According to DFT-PBEsol, Sc₂Zr₃Sb₃ (scandium zirconium antimonide) (P6₃/mcm) has a mean atomic volume of 22 Å³ per atom.